When LiCrTc2O6 (space group R3) is calculated with r2SCAN+U, the calculated minimum direct band gap is 1.56 eV.
We ran r2SCAN+U on Li2WTcO6 (space group R3) and found that its calculated minimum direct band gap is 1.94 eV.
We ran r2SCAN meta-GGA on BaMgSn2Se6 (space group P1) and found that its calculated minimum direct band gap is 1.84 eV.
When Ba2Ni2O5 (space group R-3m) is calculated with HSE06 hybrid DFT, the calculated minimum direct band gap is 3.13 eV, the density ρ is 5.44 g/cm3 and the ΔE vs. competing phases is 106 meV/atom.
We ran HSE06 hybrid DFT on Sr3As4O12I2 (space group P-3) and found that its calculated minimum direct band gap is 3.90 eV.
We ran HSE06 hybrid DFT on Pt2TiO6 (space group P2/m) and found that its calculated minimum direct band gap is 1.66 eV and its density ρ is 9.37 g/cm3.
When In2TeSe5 (space group P1) is calculated with r2SCAN+rVV10, the calculated minimum direct band gap is 0.55 eV.
When pseudobrookite Ga2TiO5 is calculated with r2SCAN meta-GGA, the calculated minimum direct band gap is 3.48 eV.
We ran HSE06 hybrid DFT on cristobalite-type boron orthophosphate and found that its calculated minimum direct band gap is 9.76 eV.
When Ga2ZrO5 (space group P2/c) is calculated with r2SCAN meta-GGA, the calculated minimum direct band gap is 3.99 eV.
When Hf2Sn4Nb2O13 (space group P21) is calculated with HSE06 hybrid DFT, the calculated minimum direct band gap is 2.31 eV.
We ran HSE06 hybrid DFT on CaYMnZrO6 (space group Cc) and found that its calculated minimum direct band gap is 1.18 eV.
When Fe5O8 (space group P43212) is calculated with HSE06 hybrid DFT, the calculated minimum direct band gap is 1.64 eV, the density ρ is 4.70 g/cm3 and the ΔE vs. competing phases is 80 meV/atom.
We ran r2SCAN meta-GGA on CaMgCoSnS4 (space group Pm) and found that its calculated minimum direct band gap is 0.44 eV.
We ran r2SCAN+rVV10 on SiAs2S5 (space group C2) and found that its calculated minimum direct band gap is 2.58 eV.
We ran HSE06 hybrid DFT on Y2MgS4 (space group I-4m2) and found that its calculated minimum direct band gap is 2.00 eV.